[DFT-PBEsol] AuCuAl2 intermetallic (space group P2_1/m, monoclinic): enthalpy of formation = -0.27 eV per atom
[DFT-PBEsol] PtAuSnGe7 (platinum gold tin germanide) (space group P1, triclinic): enthalpy of formation = -0.05 eV per atom